First-principles data

formula & symmetry & case & method & remark & result \\
\hline
Ti2Pt3Pd3 & P6_3/mmc, No. 194 & neutral Pt-on-Pd antisite defect, 48 atoms per supercell, pure elements as reference & DFT-HSE06 & doubtful: it includes the strain energy of another functional's geometry & defect formation energy -0.2 eV \\
Ti5Co6Zn(001) surface & Immm, No. 71 & 12.4 Å thick film & DFT-r2SCAN & doubtful & density of states within about 0.2 eV of the Fermi level 0.599 states/eV per atom; spin polarisation near the Fermi level 16.95 %; largest spin moment on one atom 1.212 μB \\
SrCa3Ag4 & Pmm2, No. 25 & - & DFT-r2SCAN & - & lattice constant a 4.190 Å; lattice constant b 4.652 Å; lattice constant c 11.50 Å \\
Pt5NiGe3 & Amm2 & (010) surface, 17.3 Å film & DFT-r2SCAN & - & surface energy 1.3 J/m2 \\
BaUO4 & Pbcm, No. 57 & neutral F interstitial, 24 atoms per supercell, pure elements as reference & DFT-r2SCAN & doubtful: it includes the strain energy of another functional's geometry & defect formation energy -1.0 eV \\
NbWMo2Te8 & Pm & Sb substituting for Te (site 7 of 8), 1 in 32 & MS1 & doubtful: it includes the strain energy of another functional's geometry & substitution energy 0.6 eV \\
AmOBr & P4/nmm & neutral Am vacancy, 24-atom cell & DFT-PBEsol & - & net spin moment of the cell 39 μB; largest spin moment on one atom 5.127 μB \\
Cs2AsF5(100) surface & I4mm, No. 107 & 9.9 Å thick film & DFT-HSE06 & - & ionization energy 7.0 eV \\
WMo2ReSe8 & Pm, No. 6 & 2D sheet, 1L & rev-vdW-DF2 & - & work function 3.9 eV \\
PdCrO4(110) surface & I4_1md, No. 109 & 4.5 Å thick film & DFT-PBEsol & - & largest spin moment on one atom 0.000 μB \\
V2Mo2Al3 & R-3m, No. 166 & neutral vanadium vacancy, 28 atoms per supercell, pure elements as reference & DFT-r2SCAN & - & defect formation energy 2.1 eV \\
Y6RhIn2 & P-62m, No. 189 & neutral Y-on-In antisite defect, 27-site supercell & DFT-r2SCAN & - & density of states within about 0.4 eV of the Fermi level 1.206 states/eV per atom \\
IrCoGe2 & P4/mmm & (110) surface, 4.1 Å film & DFT (LDA) & - & net moment 0.2 μB/atom \\
Al4N3P & Pm, No. 6 & - & mBJ & - & hole mass (harmonic mean over directions) 0.441 m_e \\
SrCu2In5 & C2/m, No. 12 & - & DFT-r2SCAN & - & energy of formation -0.3 eV/atom \\
BaCaAsF & - & thin (101)-oriented layer, thickness ≈ 8 Å, indices referred to the ordered cell, Cd substituted for the outermost Ca & sX-LDA & - & electron affinity 2.9 eV \\
Hf2GaN(11-20) surface & R-3m, No. 166 & 7.9 Å thick film & PET-MAD-S 1.6 (machine-learned potential) & - & surface energy 2.2 J/m2 \\
G-phase Ti6Ni7Al16 & - & neutral Ni-on-Al antisite defect (12-fold site), 29-site supercell & DFT (LDA) & - & density of states within about 0.4 eV of the Fermi level 0.495 states/eV per atom \\
Ga8Te2Se3S3 & P1, No. 1 & neutral Te vacancy (site 2 of 2), 32 atoms per supercell, pure elements as reference & MACE-MPA-0+D3(BJ) (machine-learned potential) & - & defect formation energy 1.5 eV \\
HfZrNb2N4 & P-6m2, No. 187 & B incorporated on the N sublattice (next to 3 Nb and 3 Zr), 1-in-16 replacement & DFT-r2SCAN & - & substitution energy 2.2 eV \\
Sn7Si5 & Pm, No. 6 & neutral Sn-on-Si antisite defect (site 4 of 5), 24-site supercell & DFT-HSE06 & - & calculated widest gap near the Fermi level 0.553 eV; calculated gap between filled and empty levels 0.553 eV \\
C54-TiSi2 & - & Sn incorporated on the Ti sublattice, 1-in-12 replacement & r²SCAN+SOC & - & substitution energy 5.1 eV \\
BeCN2(110) surface & I-42d, No. 122 & 8.1 Å thick film & HSEsol & - & calculated band gap 5.9 eV \\
Mn3Fe6PdNi2 & P4mm, No. 99 & Ge incorporated on the Ni sublattice (next to 8 Fe and 4 Mn), 1-in-8 replacement & BEEF-vdW & doubtful & net spin moment of the cell 108.9 μB \\